Crystal  Space group  Case  Theory  Surface energy σ [J/m2]
orthorhombic Ca2PtZn  Amm2  (010) slab, 4.2 Å slab  DFT-PBE  0.6